Computed values

RPBE run on Rh-doped Σ13 (510)[001] symmetric tilt grain boundary in bcc Mo, one solute atom per 0.76 nm² (remark: only its sign in r2SCAN was checked against measurements) finished: change in ideal work of separation per segregant atom, Rice-Wang thermodynamic model, segregant at its most favourable site on either fracture surface (negative if embrittling) = -0.81 eV